Simulation summary

LaLiCdAs2 (space group P3m1) by r2SCAN0 → calculated energy band gap 2.15 eV
Sn2ZnS2Se (space group #36) by GGA-PBEsol → reciprocal of the direction-averaged inverse hole effective mass 0.604 mₑ